[r²SCAN+rVV10] BrClSr (Pnma): magnetization M = 0.00 μB/atom
[PBEsol] 35 nm P-doped Si (4×10²⁰ cm⁻³) on Ga-doped Si (5×10¹⁸ cm⁻³) after annealing at 1180 °C for 0.001 s: extent of dopant drive-in = 1.85 nm, sheet resistance = 149 Ω/sq, junction abruptness = 0.464 nm/decade, active dopant concentration at the surface = 31.5 10¹⁹ cm⁻³